Task: estimate the DFT-r2SCAN result for Sr2AgGa(110) in P4/mmm, no. 123 (thickness t = 5.4 Å).
Answer: mean distance to the nearest neighbour 3.128 Å, distance between the film's outermost nuclei 3.083 Å and shortest distance between two atoms 3.102 Å

Task: estimate the DFT-r2SCAN result for Nb5V(110) in C2/m, no. 12 (thickness t = 12.2 Å).
Answer: mean distance to the nearest neighbour 2.656 Å, distance between the film's outermost nuclei 10.93 Å and shortest distance between two atoms 2.596 Å

Q: What does DFT-r2SCAN give for SrLa4Se5(100) in I4/mmm, no. 139 (thickness t = 8.5 Å)?
A: The mean distance to the nearest neighbour is 3.000 Å, the distance between the film's outermost nuclei is 6.680 Å and the shortest distance between two atoms is 2.943 Å.

Q: What does DFT-r2SCAN give for the (11-20) surface of Ba6Pd2Zn in P-31m (15.7 Å film)?
A: The mean distance to the nearest neighbour is 3.148 Å, the distance between the film's outermost nuclei is 14.46 Å and the shortest distance between two atoms is 3.040 Å.